Simulation summary

## amorphous indium-gallium oxide (3:1 In:Ga), Ga atom (bonded to 4 O at 1.83 to 1.90 Å), defect-free, melt-quenched sample 1
LAK on r²SCAN geometries results
remark: such values missed their lab check; a learned potential made the glass
⁷¹Ga quadrupole coupling C_Q (eQV_zz/h): 35.2 MHz

## amorphous mixed oxide of indium, gallium and zinc in the atomic proportions 3:1:1, Ga atom (bonded to 5 O; 3.70 Å from the defect) at interstitial H (charge -1; as H on metal; nearest metals Zn at 1.7 Å, In at 1.9 Å, In at 3.0 Å, In at 3.3 Å and Ga at 3.4 Å)
HSE06 on r²SCAN geometries results
remark: such values missed their lab check; a learned potential made the glass; usually not the lowest form at this charge
⁷¹Ga quadrupole coupling C_Q (eQV_zz/h): 13.9 MHz